Computed values

According to HSE06 hybrid DFT, the (100) surface of LaRuIrP2 in P4/nmm (6.3 Å film) has a mean density of states in a window of roughly ±0.2 eV centred on E_F of 0.522 states/eV per atom.
According to MACE-MPA-0 (machine-learned potential), the (100) surface of Ca4FeO5 in I4/m (d_slab = 7.3 Å) has a surface formation energy of 0.92 J m⁻².
At the GGA-PBEsol level, Se substituting for P (next to 2 Al and 2 B) in AlB2P2As in C2 (1 in 12) (remark: doubtful) shows a net μ_spin per cell of 0.106 μ_B and a maximum site-projected spin moment of 0.020 μ_B.
According to HSE06 hybrid DFT, a neutral Ge vacancy in AgRhGeS4 in Imma (28-atom cell, from the pure elements) (remark: doubtful: it includes the strain energy of another functional's geometry) has a defect formation enthalpy ΔH_f of 5.15 eV.
At the r2SCAN meta-GGA level, the (101) surface of LaPd4In2 in I4/mmm (8.7 Å film) shows an avg. NN distance r_NN of 2.748 Å, a vertical distance between the film's topmost and bottommost nuclei of 6.835 Å and a minimum nearest-neighbour distance of 2.695 Å.
At the r2SCAN meta-GGA level, Ag substituting for Mg in MgO2 in Pa-3 (1 in 16) shows a substitution energy E_sub of 6.77 eV.
According to vdW-DF-cx, Bi_Sb in Zr5Sb3Se in P63/mcm (substitution level 1/12) has a mean density of states in a window of roughly ±0.4 eV centred on E_F of 0.607 states/eV per atom.
According to HSE06 hybrid DFT, the (110) surface of CdSbO2Cl in P21/m (13.2 Å film) has a computed min. direct gap of 3.535 eV.
At the HSE06 hybrid DFT level, Na5AuBrCl3 in Cm shows an average volume per atom of 24.5 A^3/atom.
According to GW (G₀W₀@PBEsol), Sr3SiO5 in I4/mcm has a computed widest gap in the density of states around E_F of 5.739 eV and a computed energy separation between the highest filled and lowest empty states of 5.739 eV.
According to PET-OMat-S (machine-learned potential), SnZn2HgS4 in P-42m has an average volume per atom of 25.0 A^3/atom.
At the GGA-PBEsol level, BaCa4Te5 in C2/m shows a ΔE_f of -1.67 eV atom⁻¹.
At the PET-OMat-S (machine-learned potential) level, Ti4Fe5Ga in P4/mmm shows a compression modulus of 176 GPa.
At the SOGGA level, Fe_Co in Sr3CoPtO6 in R-3c (substitution level 1/4) shows a net μ_spin per cell of 13 μ_B.
At the r2SCAN+rVV10 level, Ni substituting for Si in Mg2SiO4 in P-3m1 (1 in 6) (remark: doubtful: it includes the strain energy of another functional's geometry) shows a substitution energy E_sub of 8.59 eV.
According to optPBE-vdW, Sc3Ru2In3 in P31m has a mean density of states in a window of roughly ±0.4 eV centred on E_F of 0.718 states/eV per atom.